Calculated properties

TiSnS4 in P-3m1, trigonal, +2.4% equibiaxial strain in (0001) / TPSS (remark: doubtful: the gap is so narrow that the bands may be inverted) / hole mass (harmonic mean over directions) 0.623 m_e
Sr2YTaO6 in Amm2, orthorhombic / DFT-PBE (remark: doubtful) / hole mass (harmonic mean over directions) 0.872 m_e
SiGe in Cm, monoclinic, -1% equibiaxial strain in (010) / DFT-PBEsol / hole mass (harmonic mean over directions) 0.145 m_e / energy relative to the unstrained cell 2.537 meV/atom / mean in-plane stress, positive in tension -1.874 GPa
Ge3Si3N8 in Pm, monoclinic, +0.75% equibiaxial strain in (001) / DFT-PBEsol / hole mass (harmonic mean over directions) 1.201 m_e / mean in-plane stress, positive in tension 2.986 GPa
double perovskite Ca2TiSiO6, +4.5% equibiaxial strain in (001) / DFT-PBEsol (remark: doubtful) / hole mass (harmonic mean over directions) 1.094 m_e
AgYS2 in R-3m, rhombohedral / RPBE (remark: doubtful) / hole mass (harmonic mean over directions) 0.630 m_e
Sc2AsPO8 in I-4m2, tetragonal, -0.75% equibiaxial strain in (001) / DFT-PBEsol / hole mass (harmonic mean over directions) 2.826 m_e / energy relative to the unstrained cell 1.115 meV/atom / mean in-plane stress, positive in tension -1.948 GPa
CdZnTe2 in P3m1, -2% uniaxial strain along [11-20] / DFT-PBE / hole mass (harmonic mean over directions) 0.174 m_e / energy relative to the unstrained cell 2.006 meV/atom / uniaxial stress, positive in tension -0.919 GPa
BiSb5Te9, atomically thin sheet, +2% in-plane uniaxial strain perpendicular to the shortest lattice vector, other dimensions fixed / DFT-PBE / hole mass (harmonic mean over directions) 0.855 m_e / energy relative to the unstrained cell 2.286 meV/atom / uniaxial stress, positive in tension 1.116 N/m
Sn4SSe7 in C2, monoclinic / TPSS / hole mass (harmonic mean over directions) 0.516 m_e
ScInYN3 in P-3m1, trigonal, +0.75% equibiaxial strain in (0001) / DFT-PBE / hole mass (harmonic mean over directions) 0.557 m_e / energy relative to the unstrained cell 1.647 meV/atom / mean in-plane stress, positive in tension 2.820 GPa
BaPO3 in P21/c, monoclinic, +1.5% uniaxial strain parallel to [100] / DFT-PBE / hole mass (harmonic mean over directions) 3.323 m_e / energy relative to the unstrained cell 0.343 meV/atom / uniaxial stress, positive in tension 0.594 GPa
cubic ThO2, +2% equibiaxial strain in (001) / DFT (LDA) / hole mass (harmonic mean over directions) 1.265 m_e
CsYOS in Pmm2, orthorhombic / PW91 / hole mass (harmonic mean over directions) 0.931 m_e
Cd4S3Se in P3m1, trigonal / DFT-PBEsol / hole mass (harmonic mean over directions) 0.278 m_e
AgLiTa2O6 in Cmmm, orthorhombic, at 6 GPa / vdW-DF / hole mass (harmonic mean over directions) 0.842 m_e